{"compound": "Cs3Mo2N5", "space_group": "#167", "system": "element: Cs", "method": "the filling of voids (r2SCAN)", "number of Cs atoms inserted per formula unit": 0.17}